Simulation summary

the reaction Al(C2H5)3Cl* → Al(C2H5)3* + Cl* on Al-terminated Al3Ta(110) was studied in optB88-vdW//rev-vdW-DF2 (remark: this method puts whole depositions too far uphill), where its energy change of the surface reaction, each species adsorbed on its own equals -0.12 eV.